Computed values

tetragonal Cs₂AgF₄ by PBEsol => calculated band gap 0.0 eV; vs observed: Cs2AgF4 (phase not stated): optical gap = 2.2 eV (optical absorption)